RPBE//rev-vdW-DF2 run on the reaction Rh(CH3C(O)CHC(CH2)O)* → Rh* + CH3C(O)CHC(CH2)O* on Rh(100) (remark: the barrier may be too low, as DFT didn't follow the whole path; an earlier saddle may be higher) finished: forward barrier Ea,fwd, referenced to the adsorbed reactant = 1.09 eV